[RPA@r2SCAN] InGe2 (#12) (remark: doubtful: it includes the strain energy of another functional's geometry): formation enthalpy = 0.4 eV atom⁻¹
[DFT (PBEsol)] Ca2Mg3Cu (#166): cell volume per atom = 24 Å³ per atom
[HSE06 hybrid DFT] MnCd3Se4 (P-42m): formation enthalpy = -0.8 eV atom⁻¹
[r2SCAN+rVV10] PbC2O4 (C2/c): formation enthalpy = -1.3 eV atom⁻¹; vs experiment: PbC2O4 (P-1): formation enthalpy -851.4 kJ/mol (298 K)